DFT results

Formula  Space group  Case  Method  Remark  Theoretical band gap [eV]  expt.
Sr2VGeO6  Fm-3m  -  BLYP  doubtful: the cells may differ in a second way, such as a distortion that only some of them made, so their differences needn't come from the stated change  0.00  -
MnRe2O8 (manganese(II) perrhenate)  P-3m1  +1.5% biaxial strain in the (0001) plane  PBEsol+DMFT  not the ground state  3.00  -
CuAs2O6  P-1  -2.4% uniaxial strain along [010]  CAM-B3LYP  -  7.15  -
Li2O8IBr  I-4m2  -  DFT-HSE06  -  4.59  -
Li7Ni2  P-31m  -  DFT-r2SCAN  -  0.00  -
CaC2  P-1  -  optB88-vdW  -  1.49  -
Ta7Ni6  R-3m  -  DFT (LDA)  -  0.00  -
chalcopyrite zinc germanium arsenide  -  at 1 GPa  r²SCAN0  -  1.87  ZnGeAs2 (chalcopyrite, I-42d) at ambient pressure: band gap 1.15 eV (at Γ)
LiPrS2  R-3m  -  PBEsol+SOC  -  0.00  -
Cd3ZnS2Te2  R3m  +1% biaxial strain in the (0001) plane, other dimensions held  DFT (LDA)  -  0.00  -
C12H14Ru  P2_12_12_1  at 3 GPa  HISS  -  4.29  -
Ca3In2O6  I4/mmm  at 6 GPa  DFT-HSE06  -  2.48  -
Ga3AlTeSe3  P3m1  +1.5% biaxial strain in the (0001) plane, other dimensions held  r²SCANh  -  1.21  -
Ni2In  Fd-3m  -  M06-SX  -  0.00  -
Zr2Co3Ni  R-3m  -0.75% biaxial strain in the (10-10) plane  DFT (LDA)  -  0.00  -
C7H3F2N  P21/m  -  GW (G₀W₀@PBE)  -  5.92  -